Computed values

SrTaO2N (Ama2); r²SCAN; average volume per atom 13.1 Å³/atom